Calculated properties

barium nickel boride Ba₃Ni₇B₂ (R3̄m, No. 166) | r2SCAN meta-GGA | intraband plasma frequency 2.42 eV | RMS Fermi velocity 3.00 ×10⁵ m/s | λ × ρ_0 27.4 ×10⁻¹⁶ Ω m² | smallest intraband plasma frequency 2.07 eV | ω_p,max 3.01 eV | ρλ product along the best axis 18.8 ×10⁻¹⁶ Ω m²
Sr3ScP3 (Pnma) | r²SCAN+rVV10 | average Bader volume per Sr atom 20.3 Å³ | average Bader volume per Sc atom 12.4 Å³ | average Bader volume per P atom 40.1 Å³
zirconium oxide (P4/n, No. 85) | r²SCAN shifted to the HSE06 gap | static refractive index n(0) 2.19 | high-frequency dielectric constant ε_∞ 4.81 | refractive index at a wavelength of 589 nm 2.24 | long-wavelength Δn 0.003 | Δn(589 nm) 0.004 | Abbe number V_d 39 [experiment: ZrO2 (baddeleyite, P21/c): size of the birefringence 0.07 (single crystal, at 589 nm); ZrO2 (phase not stated): refractive index 2.15 (visible), electronic permittivity 4.8 (refractive index squared)]
intermetallic NdHg (Pm3̄m, No. 221) | r2SCAN meta-GGA | interband ε_2 at 3 eV 12 | interband ε_2 at 5 eV 6.4
TlCoTiS3 (P21/m) | r2SCAN meta-GGA | V/N 20.7 Å³/atom
Rb₂PbGeCl₆ (P1, No. 1) | r²SCAN+rVV10 | calculated direct gap E_g,dir with spin-orbit coupling included 1.37 eV
aluminum tin sulfide AlSn₄S₆ (Cc, No. 9) | r²SCAN+rVV10 | V/N 26.2 Å³/atom
MgNiAl (Pnma) | r2SCAN meta-GGA | intraband plasma frequency 5.61 eV | RMS Fermi velocity 6.58 ×10⁵ m/s | λ × ρ_0 11.0 ×10⁻¹⁶ Ω m² | smallest intraband plasma frequency 5.07 eV | ω_p,max 6.05 eV | ρλ product along the best axis 9.39 ×10⁻¹⁶ Ω m²
AgRhS2 (P21/m) | r2SCAN meta-GGA | average Bader volume per Ag atom 24.6 Å³ | average Bader volume per Rh atom 13.9 Å³ | average Bader volume per S atom 19.4 Å³
radium silver americium telluride RaAgAmTe₃ (Cmcm, No. 63) | r²SCAN+rVV10 | occupation n_4d per Ag atom 9.9 | occupied Ag 4d band center relative to the Fermi level -4.25 eV | occupation n_6d per Am atom 2.1 | occupation n_5f per Am atom 6.6 | occupied Am 5f band center relative to the Fermi level -0.63 eV | occupation n_5s per Te atom 1.7
C₁₈H₃₀Ag₆N₄O₁₈S₂ (P1̄, No. 2) | r²SCAN+rVV10 | n-type DOS effective mass 5.4 m_e | effective density of states for electrons at T = 300 K 3.1e+20 cm⁻³ | energy separation between the two lowest conduction bands 0.94 eV | effective mass (holes) 3.9 m_e | m*_DOS,h 4.7 m_e | N_v at 300 K 2.5e+20 cm⁻³
Ca2SnMoO6 (P21/c) | r2SCAN meta-GGA | slope of E_g versus pressure -6.2 meV/GPa | calculated band gap volume deformation potential 1.08 eV | calculated V(∂E_g^dir/∂V) 1.03 eV | slope of ln(magnetic moment) vs. ln(volume) 0.09 | bulk modulus under hydrostatic loading 172 GPa
C₄H₇NO₅ (P2₁2₁2₁, No. 19) | r²SCAN+rVV10 | electric field gradient (EFG) V_zz at nitrogen nuclei -5.63 ×10²¹ V/m² | electric field gradient asymmetry η at the nitrogen nucleus 0.24 | modulus of the nitrogen nuclear quadrupole coupling e²Qq/h 2.78 MHz | position of the highest-frequency peak in the nitrogen NQR spectrum 2.25 MHz
Pt5GeSb (P4/mmm), 121Sb Mössbauer spectrum | r2SCAN meta-GGA | Sb Mössbauer isomer shift with respect to InSb 0.66 mm/s | eQV_zz(Sb) -2.07 mm/s | electric field gradient (EFG) V_zz at antimony nuclei 4.72 ×10²¹ V/m² | electric field gradient asymmetry η at the antimony nucleus 0.00
Fr2LiGa3F12 (R-3m) | r2SCAN meta-GGA | distance between the nearest gallium and fluorine atoms 1.82 Å | distance between the nearest lithium and fluorine atoms 2.05 Å | distance between the nearest francium and fluorine atoms 3.12 Å
KAm(NH2)4 (C2/c) | r2SCAN meta-GGA | electric field gradient (EFG) V_zz at potassium nuclei 1.82 ×10²¹ V/m² | electric field gradient asymmetry η at the potassium nucleus 0.56 | modulus of the potassium nuclear quadrupole coupling e²Qq/h 2.66 MHz | position of the highest-frequency peak in the potassium NQR spectrum 1.40 MHz